DFT results

Formula  Symmetry  System  Method  Remark  Result
P3 Se2 Te1 Y6  P-1, No. 2  S_Se center, 1 in 6  r²SCAN+SOC  doubtful: it includes the strain energy of another functional's geometry  substitution energy E_sub -0.26 eV
C1 Si7  P-4m2, No. 115  neutral V_Si center (site 1 of 4), 32-atom cell, C-rich  DFT (r2SCAN)  -  E_f 3.25 eV
Hf1 N4 Ti2 Zr1  R-3m, No. 166  -  HSEsol  -  electronic density of states near the Fermi level (within about 0.4 eV) 0.313 states/eV per atom
Au7 In1 Sb2 Sn2  Fmmm, No. 69  Zn_Au center (6-fold site), 1 in 14  DFT (r2SCAN)  -  cell length a 5.826 Å; unit-cell edge length b 5.829 Å; c-axis length 32.51 Å; mean distance between the dopant and its 6 nearest neighbours 2.829 Å; ΔV/V (per-atom volumes) -0.392 %
Al3 La3 Pd1 Si2  P31m, No. 157  -  HISS  -  electronic density of states near the Fermi level (within about 0.4 eV) 0.371 states/eV per atom
C3 Ge3 Si5 Sn1  Pmm2, No. 25  B_C center (site 1 of 3), 1 in 12  hybrid DFT (HSE06)  doubtful: it includes the strain energy of another functional's geometry  substitution energy E_sub -0.83 eV
PtNi2Cu4  R3m  Fe substituting for Ni (site 1 of 2), 12.5% Fe  DFT (r2SCAN)  -  electronic density of states near the Fermi level (within about 0.4 eV) 0.612 states/eV per atom; maximum spin magnetic moment on a single atom 3.172 μB
Ti3SnC  P4/mbm  (100) surface, 11.8 Å film  DFT (LDA)  -  electronic density of states near the Fermi level (within about 0.2 eV) 1.061 states/eV per atom
As1 Rh1 Ti1  P-62m, No. 189  (10-10) surface, 11.1 Å film  DFT (PBEsol)  -  electronic density of states near the Fermi level (within about 0.2 eV) 0.974 states/eV per atom
Zr3NbRu  R3m  -  PET-OMAD-S (machine-learned potential)  -  E_f -0.24 eV atom⁻¹
Ag1 Mg1 Sr1  P4/nmm, No. 129  (100) surface, 4.5 Å film  hybrid DFT (HSE06)  doubtful: it includes the strain energy of another functional's geometry  surface energy σ 0.58 J m-2
Bi1 In1 N2 Ti4  P-6m2, No. 187  -  PET-OMAD-S (machine-learned potential)  without LO-TO splitting  highest phonon wavenumber at q = 0 (without LO–TO splitting) 556 cm-1
C1 Fe1 La2 Zn1  P4/mmm, No. 123  Ni_Zn center, 1 in 6  DFT (r2SCAN)  doubtful: the cells may be in different spin or electronic states, so their differences needn't come from the stated change  cell length a 5.363 Å; c-axis length 3.689 Å; mean distance between the dopant and its 8 nearest neighbours 3.192 Å; ΔV/V (per-atom volumes) 1.550 %
Ag1 Al2 Mg1 Sr1  Imm2, No. 44  -  DFT (r2SCAN)  -  electronic density of states near the Fermi level (within about 0.2 eV) 0.469 states/eV per atom
tungsten(VI) oxide  P6_3/mcm, No. 193  P_O center (next to 1 W), 1 in 18  hybrid DFT (HSE06)  doubtful: it includes the strain energy of another functional's geometry  substitution energy E_sub 5.64 eV
Ag2 Ca1 S2  P-3m1, No. 164  (11-20) surface, 4.1 Å film  r²SCAN+SOC  doubtful: it includes the strain energy of another functional's geometry  surface energy σ 0.61 J m-2